[AuBr4]- in aqueous media (square planar, singlet) was studied in B3LYP-D4/C-PCM with no outer waters, where its bond distance R(Au–Br) equals 2.490 Å.